DFT results

| formula | space group | functional | result |
|---|---|---|---|
| AtBr7Pb4 | No. 156 | r2SCAN+rVV10 | conduction-band density-of-states effective mass 0.66 m₀; 300 K effective density of conduction-band states NC 1.4e+19 per cm³; energy separation between the two lowest conduction bands 0.12 eV; valence-band hole effective mass 4.4 m₀; m*_DOS,h 7.6 m₀; effective density of states in the valence band at room temperature 5.3e+20 per cm³ |
| Sc4RhCu3 | Pmmm | r2SCAN | ε′(633 nm) -3.5; dielectric loss factor ε″ at 633 nm wavelength 8.1 |
| ZnPdO3 | R-3 | r2SCAN | incompressibility 184 GPa |
| GeLa6S2Se3 | No. 12 | r2SCAN+rVV10 | ħω_p (intraband, unscreened) 3.35 eV; lowest unscreened intraband plasma energy over electric-field directions 2.98 eV; lowest plasmon excitation energy 11.78 eV; percentage of solar radiation absorbed by an opaque slab 56 %; daylight transmission at 10 nm thickness 62 %; hyperbolic spectral bandwidth Δ(ħω) 0.00 eV |
| KMnPaO5 | C2/c | r2SCAN+U | hole effective mass along [101] 1.7 m₀; hole mass along the b-axis 2.5 m₀; effective hole mass 5° away from the [10−1] direction 3.7 m₀ |
| C2H14N2Nd2O16S4 | No. 14 | r2SCAN+rVV10 | n(N 2p) per atom summed over filled states 3.9; N 2p-band center vs. VBM (occupied states) -7.46 eV; n(H 1s) per atom summed over filled states 0.5; H 1s-band center vs. VBM (occupied states) -6.68 eV; n(Nd 5d) per atom summed over filled states 1.2; Nd 5d-band center vs. VBM (occupied states) -4.17 eV |
| gittinsite (CaO7Si2Zr) | - | r2SCAN | bulk-to-shear modulus ratio 2.24; P-wave velocity VP 8.04 km s⁻¹; speed of sound (transverse waves) 4.25 km s⁻¹; average speed of sound 4.76 km s⁻¹; ΘD 611 K; minimum phonon thermal conductivity 1.7 W/mK |
| Cs3H8Nb | No. 8 | r2SCAN | electron effective mass 1.60 m₀ |
| RhPtSi | F-43m | r2SCAN | N(EF) with SOC 0.32 per eV per atom; cohesive energy per atom with spin-orbit coupling (SOC) 5.86 eV atom⁻¹ |
| B4Ti3 | No. 71 | r2SCAN | Im ε_inter at ħω = 3 eV 16; Im ε_inter at ħω = 5 eV 8.4 |
| CdF6HgPb | No. 163 | HSE06 | calculated band gap Eg 3.87 eV |
| Ca3Ag2Si4O14 | C2/c | r2SCAN shifted to the HSE06 gap | calculated onset–gap separation (E_onset − E_gap) 0.20 eV; lowest photon energy with direct absorption coefficient α_dir ≥ 10 μm⁻¹ 3.47 eV; direct-transition absorption coefficient α(589 nm) 0.00 per μm; theoretical maximum power conversion efficiency of a 0.5 μm thick solar cell from direct absorption 8.8 % |
| double perovskite DyO6SbSr2 | - | r2SCAN | formation energy from the elements -2.95 eV atom⁻¹ |
| CsO6TlV2 | No. 15 | r2SCAN + spin-orbit coupling | valence-band spin splitting 0.00 meV; valence-band linear Rashba/Dresselhaus spin-splitting coefficient 0.00 eV Å; conduction-band spin splitting 0.00 meV; spin-splitting coefficient αCB 0.00 eV Å |
| CO3RbTl | No. 12 | r2SCAN | splitting of the top two valence bands 0.14 eV |
| Al2NTi6 | No. 139 | r2SCAN | modulus of elasticity in shear 51.3 GPa; elastic modulus 138 GPa; ν 0.34; volumetric mass density 4.34 g/cc; bulk modulus of elasticity 143 GPa; Ranganathan–Ostoja-Starzewski anisotropy index 4.1 |
| AlLi2MnO4 | No. 14 | r2SCAN+U | mean Bader effective charge QB of Li 0.90 e; mean Bader effective charge QB of Mn 1.77 e; mean Bader effective charge QB of Al 2.57 e; mean Bader effective charge QB of O -1.53 e |
| ZrCo2Zn | Fm-3m | r2SCAN | average on-site plus induced spin moment μs per Co 0.88 μB |
| At2Gd2Ge | No. 166 | r2SCAN+rVV10 | hole effective mass in the ab plane 0.69 m₀; c-axis hole mass mh,c 6.2 m₀ |
| Ag3P2Rb3 | No. 166 | r2SCAN+rVV10 | mean atomic volume 27.9 Å³/atom |
| F6Mn2Sr | No. 12 | r2SCAN+U | bulk-to-shear modulus ratio 2.86; P-wave velocity VP 4.56 km s⁻¹; speed of sound (transverse waves) 2.22 km s⁻¹; average speed of sound 2.50 km s⁻¹; ΘD 296 K; minimum phonon thermal conductivity 0.80 W/mK |
| NpO6RbW | No. 74 | HSE06 | calculated lowest direct bandgap 2.19 eV |
| O8PbSnV2 | No. 12 | r2SCAN | closest V–O contact distance 1.64 angstrom; closest Sn–O contact distance 2.03 angstrom; closest Pb–O contact distance 2.56 angstrom |
| ordered Hg0.8Zn0.2Te | No. 160 | GW (G₀W₀@HSE06) | calculated band gap Eg 0.26 eV |